{"formula": "Ti6CN5", "sg": "Cmmm", "case": "B_i^{×}, 24-atom cell, from the pure elements", "xc": "PBE", "defect formation energy [eV]": 4.6}
{"formula": "Sr2Ni2SiGe", "sg": "Pmm2", "case": "V_Ni^{×} (next to 1 Ge and 2 Si), 24-atom cell, from the pure elements", "xc": "PBE", "remark": "doubtful: it includes the strain energy of another functional's geometry", "defect formation energy [eV]": 1.1}
{"formula": "ordered Ta0.25Nb0.75C", "sg": "P-6m2", "case": "B_i^{×}, 32-atom cell, from the pure elements", "xc": "MACE-MPA-0 (machine-learned potential)", "defect formation energy [eV]": 1.8}
{"formula": "La5Sn3", "sg": "P63/mcm", "case": "V_La^{×} (15-fold site), 32-atom cell, La-rich", "xc": "PBEsol", "defect formation energy [eV]": 2.2}
{"formula": "tungstenite (tungsten disulfide)", "sg": "P63/mmc", "case": "H_i^{×}, 24-atom cell, W-rich", "xc": "PBE+D3(BJ)", "defect formation energy [eV]": 1.7}
{"formula": "LiC", "sg": "Immm", "case": "H_i^{×}, under -1.2% of biaxial strain in the (001) plane, 32-atom cell, Li-rich", "xc": "PBEsol", "defect formation energy [eV]": 1.1}
{"formula": "ZnGeN2", "sg": "P3m1", "case": "neutral H interstitial, 36-atom cell, from the pure elements", "xc": "PET-OMat-S+D3(BJ) (machine-learned potential)", "defect formation energy [eV]": 0.3}
{"formula": "In2GaAs3", "sg": "P3m1", "case": "H_i^{×}, 24-atom cell, from the pure elements", "xc": "revPBE", "remark": "doubtful: it includes the strain energy of another functional's geometry", "defect formation energy [eV]": 1.5}
{"formula": "NaAlSi", "sg": "P4/nmm", "case": "neutral O interstitial, 24-atom cell, from the pure elements", "xc": "BLYP", "defect formation energy [eV]": -3.6}
{"formula": "SnSi2Ge3", "sg": "P3m1", "case": "neutral Sn-on-Ge antisite (next to 1 Si and 3 Sn), 24-atom cell, from the pure elements", "xc": "PBEsol", "defect formation energy [eV]": 0.6}
{"formula": "GeSb2Se2Te2", "sg": "R3m", "case": "V_Ge^{×}, 28-atom cell, from the pure elements", "xc": "SevenNet-l3i5 (machine-learned potential)", "remark": "doubtful: it includes the strain energy of another functional's geometry", "defect formation energy [eV]": 0.9}
{"formula": "HfNbCN", "sg": "R3m", "case": "neutral Hf vacancy, 28-atom cell, from the pure elements", "xc": "PET-MAD-S 1.6 (machine-learned potential)", "defect formation energy [eV]": 4.3}
{"formula": "Sr2SnS4", "sg": "Ama2", "case": "neutral S-on-Sn antisite, 28-atom cell, from the pure elements", "xc": "MACE-MPA-0 (machine-learned potential)", "defect formation energy [eV]": 3.1}
{"formula": "TaSnS2", "sg": "P63/mmc", "case": "V_S^{×}, 32-atom cell, from the pure elements", "xc": "r2SCAN", "remark": "doubtful: it includes the strain energy of another functional's geometry", "defect formation energy [eV]": 3.4}
{"formula": "AlGa3B2P6", "sg": "Pm", "case": "P_Ga^{×} (site 2 of 3), 24-atom cell, from the pure elements", "xc": "PBEsol+D3(BJ)", "remark": "doubtful: it includes the strain energy of another functional's geometry", "defect formation energy [eV]": 1.9}
{"formula": "theta-alumina", "case": "V_O^{×} (site 2 of 3), 30-atom cell, Al-rich", "xc": "PBE", "defect formation energy [eV]": 1.1}
{"formula": "ordered Hf0.5Ti0.5O2", "sg": "I-4m2", "case": "V_Ti^{×}, 30-atom cell, from the pure elements", "xc": "r2SCAN", "defect formation energy [eV]": 17.2}
{"formula": "LaRh3B2", "sg": "P6/mmm", "case": "V_La^{×}, 36-atom cell, from the pure elements", "xc": "PBEsol", "defect formation energy [eV]": 3.0}
{"formula": "In2GaAlN4", "sg": "P3m1", "case": "Al_Ga^{×}, 32-atom cell, from the pure elements", "xc": "LDA", "remark": "doubtful: it includes the strain energy of another functional's geometry", "defect formation energy [eV]": -1.7}
{"formula": "ordered Sn0.125Si0.875", "sg": "P-43m", "case": "V_Si^{×} (next to 4 Si), 32-atom cell, Sn-rich", "xc": "r2SCAN", "defect formation energy [eV]": 3.1}
{"formula": "CuGeAs", "sg": "F-43m", "case": "As_Cu^{×}, 24-atom cell, from the pure elements", "xc": "PET-OMAD-S (machine-learned potential)", "defect formation energy [eV]": 1.2}
{"formula": "ordered Mg0.25Zn0.75O", "sg": "P3m1", "case": "Li_i^{×}, 32-atom cell, from the pure elements", "xc": "WC", "remark": "doubtful: it includes the strain energy of another functional's geometry", "defect formation energy [eV]": -0.2}
{"formula": "GaAlPSb", "sg": "Cm", "case": "neutral P-on-Sb antisite, under -1.5% of biaxial strain in the (10-10) plane (on the ordered crystal's own axes), 36-atom cell, from the pure elements", "xc": "LDA", "remark": "doubtful: it includes the strain energy of another functional's geometry", "defect formation energy [eV]": -0.8}
{"formula": "Ti3Ag", "sg": "P63/mmc", "case": "N_i^{×}, 24-atom cell, Ag-rich", "xc": "PET-MAD-S 1.6 (machine-learned potential)", "defect formation energy [eV]": -4.5}
{"formula": "ordered Ga0.5Al0.5P", "sg": "P3m1", "case": "V_Al^{×} (site 2 of 3), 36-atom cell, from the pure elements", "xc": "PBEsol", "defect formation energy [eV]": 4.9}
{"formula": "MnP-type palladium monosilicide", "sg": "Pnma", "case": "V_Si^{×}, 32-atom cell, Si-rich", "xc": "MACE-MPA-0 (machine-learned potential)", "defect formation energy [eV]": 0.9}
{"formula": "LaYCu2Sb4", "sg": "P4mm", "case": "V_La^{×}, 32-atom cell, from the pure elements", "xc": "SevenNet-l3i5 (machine-learned potential)", "defect formation energy [eV]": 3.8}
{"formula": "HfZr2N3", "sg": "P-3m1", "case": "Zr_Hf^{×}, 24-atom cell, from the pure elements", "xc": "PET-OMat-S (machine-learned potential)", "defect formation energy [eV]": 0.0}
{"formula": "Ga4TeSe2S", "sg": "P3m1", "case": "neutral Ga interstitial, 32-atom cell, from the pure elements", "xc": "PET-OMat-S (machine-learned potential)", "remark": "doubtful: it includes the strain energy of another functional's geometry", "defect formation energy [eV]": 1.2}
{"formula": "Ti3CN2", "sg": "P-3m1", "case": "V_C^{×}, 48-atom cell, from the pure elements", "xc": "SevenNet-0 (machine-learned potential)", "defect formation energy [eV]": 1.2}
{"formula": "ordered Sc0.75Al0.25N", "sg": "I4/mmm", "case": "Sc_Al^{×}, 32-atom cell, from the pure elements", "xc": "r2SCAN", "defect formation energy [eV]": -2.3}
{"formula": "ScInN2", "sg": "P4/mmm", "case": "neutral N vacancy (next to 4 In and 2 Sc), 32-atom cell, from the pure elements", "xc": "PBE", "defect formation energy [eV]": 1.5}